DFT-r2SCAN run on tetragonal tantalum trialuminide (space group I4/mmm), D0₂₂, ideal shear in the (001)[110] system, relaxed (other stresses zero) finished: shear modulus (at small strain) = 117 GPa
PBEsol on HSE06 geometries run on HfZrO4 (space group Pc), Cr on Hf's site, polar orthorhombic phase, Hf and Zr in alternate (001) planes, charge +1, spin 1/2, about C1 symmetry, nucleus: Zr with 7 O at 2.03 to 2.30 Å, 3.33 Å from the atom with the most spin (remark: not checked against measurements; may be spin-contaminated) finished: quadrupole coupling eQVzz/h of ⁹¹Zr = -31.3 MHz
PBEsol ΔSCF on HSE06 geometries run on HfO2 on Si(001), added P atom (bonded to 2 Si at 2.20 to 2.21 Å with an angle of 104°; 0.4 Å into the Si from the interface) at a Si dangling bond (backed by two Si and one O) with P in place of the Si (charge -2; 0.4 Å into the Si from the interface) in a stack (remark: atoms' shifts narrowly missed their lab check; one small model of the interface; includes a wider rearrangement of the stack) finished: core-level P 2p3/2 binding energy (from the valence band maximum of Si, calibrated to one measured line) = 127.30 eV
LAK on r2SCAN geometries run on amorphous In-Ga-Zn-O (In:Ga:Zn = 1:2:1), In atom (bonded to 5 O; 3.55 Å from the defect) at an O vacancy with one H 3.9 Å away (charge -1; as H on metal; the missing O was bonded to 1 In, 2 Ga and 1 Zn; the metals nearest to the vacant site are Ga at 1.8 Å, In at 2.0 Å, In at 2.2 Å, Zn at 2.5 Å and In at 3.2 Å) (remark: such values missed their lab check, which had only other elements; a learned potential made the glass; the structure isn't a minimum in HSE06; metals trap two of the electrons, and in HSE06 such forms are almost never as stable as charge +1) finished: quadrupole coupling C_Q of ¹¹⁵In = 310 MHz
PBEsol ΔSCF on r2SCAN+rVV10 geometries run on surface-hydroxylated m-HfO2(-111) (2.3 OH_t and 2.3 OH_br per nm²), N atom (in C4H12N2Sn; bonded to 2 C and Sn, and to Hf of the surface) of the adsorbed product of the step O-H* + O-Sn(NMe2)3* → (O)2Sn(NMe2)2* + HNMe2 (earlier: Sn(NMe2)4 binds at O-H and loses NMe2 as HNMe2), coverage 0.76 × 10¹⁴ cm⁻² (remark: its lab check passed, but had no case like this; the product may have lower forms) finished: core-level N 1s binding energy (from the vacuum level of the adsorbate-free surface, calibrated to one measured line) = 403.77 eV
r2SCAN on r2SCAN+rVV10 geometries run on bare AlN (10-10) substrate, C atom (in C5H2F5O2; bonded to 3 F and C) of reacted hexafluoroacetylacetone (enol) (split into C5H2F5O2 (on Al and N) and F (on Al)), coverage 1.08 × 10¹⁴ cm⁻² (remark: other products may be lower) finished: Bader charge of C (ground state) = 1.75 e
r2SCAN+rVV10//rev-vdW-DF2 run on dissociation of adsorbed CHOH into adsorbed HCO and adsorbed H on the Si-terminated (021) surface of ZrSi2 (c < a < b setting) (remark: not checked against measurements) finished: reaction energy (each species adsorbed separately) = -0.71 eV
r2SCAN+rVV10//rev-vdW-DF2 run on the reaction Al(CH3CH(CH2)CH3)3(g) + 3 Cu(P(CH3)3)Cp(g) → Cu3Al(s) + 3 CpH(g) + 3 CH3C(CH2)CH3(g) + 3 P(CH3)3(g) (remark: this method missed its lab check, putting depositions too far uphill) finished: electronic reaction energy = 0.58 eV, reaction free energy with each gas at 1 bar (200 °C) = -3.21 eV, reaction free energy with each gas at 1 bar (300 °C) = -3.91 eV, reaction free energy with each gas at 1 bar (400 °C) = -4.61 eV
rev-vdW-DF2 run on O adatom on Ir(111) with 2.5 Me-amd per nm² preadsorbed, 1.61 nm² cell, Me-amd: N,N'-dimethylacetamidinate finished: shortest bond from adsorbate O to surface Ir = 2.07 Å
DFT-r2SCAN run on cubic tantalum mononitride (space group Fm-3m), isolated 2.92 nm thick (111) slab, 23 atomic layers, Ta-terminated on both sides, T = 300 K, transport along [10-1], projected onto atomic spheres finished: share of the ballistic conductance (layer 1 from the top, Ta) = 5.9 %, share of the ballistic conductance (layer 2 from the top, N) = 1.4 %, share of the ballistic conductance (layer 3 from the top, Ta) = 6.2 %, share of the ballistic conductance (layer 4 from the top, N) = 1.3 %, share of the ballistic conductance (layer 5 from the top, Ta) = 7.8 %, share of the ballistic conductance (layer 6 from the top, N) = 1.3 %
DFT-r2SCAN run on substitutional Zr on the Ni site in amorphous Ni50Ta50, average over sites (remark: a learned potential made the glass) finished: Bader charge of Zr = 1.15 e, Bader volume of Zr = 13.6 Å³, magnetic moment of Zr = 0 μB, distance from Zr to its nearest atom = 2.46 Å
transition-state theory with Eckart tunneling on r2SCAN-D4//ωB97X-D3(BJ) run on the gas-phase protolysis SnClF + HF → SnF2 + HCl (remark: the same calculation in ωB97M-V missed its lab check on rates; overstated, as the saddle lies below the reactants) finished: log10 of the rate constant in cm³ molecule⁻¹ s⁻¹ (100 °C, high-pressure limit) = -11.8, log10 of the rate constant in cm³ molecule⁻¹ s⁻¹ (200 °C, high-pressure limit) = -11.4, log10 of the rate constant in cm³ molecule⁻¹ s⁻¹ (300 °C, high-pressure limit) = -11.3, log10 of the rate constant in cm³ molecule⁻¹ s⁻¹ (400 °C, high-pressure limit) = -11.4